DFT results

Crystal; Symmetry; Theory; Lowest optical phonon frequency at Γ (imaginary shown as negative) [cm-1]
tetragonal NbCo3Ge2; P4/mmm, no. 123; SevenNet-0 (machine-learned potential); 53.63